First-principles data

HISS predicts that Si3GeS4 (Cm) (remark: doubtful: it includes the strain energy of another functional's geometry) has an energy of mixing from SiS and GeS in the Cmc21 structure of 0.392 meV/atom.

PBEsol+D3(BJ) gives SiGe3S4 (Cm) (remark: doubtful: it includes the strain energy of another functional's geometry) an energy of mixing from SiS and GeS in the Cmc21 structure of 1.747 meV/atom.